First-principles data

formula	space group	functional	result
Ce4 H4 N5 Th1	I-4	r2SCAN	conduction-band effective mass parallel to the ab plane 27 m0; electron effective mass along [001] 16 m0
potassium calcium holmium bromide (KCaHoBr6)	P-31c	r2SCAN+rVV10	conduction-band effective mass parallel to the ab plane 2.7 m0; electron effective mass along [001] 9.3 m0
Ca5 O14 Te3	Cmce	r2SCAN	electron effective mass along [001] 0.51 m0; a-axis electron effective mass 0.52 m0; b-axis electron effective mass 0.58 m0
strontium calcium arsenide (Sr2CaAs2)	Ibam	r2SCAN+rVV10	a-axis electron effective mass 0.21 m0; electron effective mass along [001] 0.22 m0; b-axis electron effective mass 0.38 m0
RaSi6N8	Imm2	r2SCAN	a-axis electron effective mass 1.0 m0; b-axis electron effective mass 1.2 m0; electron effective mass along [001] 1.8 m0
copper aluminum fluoride (CuAlF6)	R-3	r2SCAN	conduction-band effective mass parallel to the ab plane 19 m0; electron effective mass along [001] 8.1 m0
barium magnesium silicide (Ba3MgSi2)	Ibam	r2SCAN	electron effective mass along [001] 0.24 m0; a-axis electron effective mass 0.25 m0; b-axis electron effective mass 1.1 m0
rubidium platinum mercury hydride (Rb2PtHgH6)	P-3m1	r2SCAN+rVV10	conduction-band effective mass parallel to the ab plane 0.72 m0; electron effective mass along [001] 0.77 m0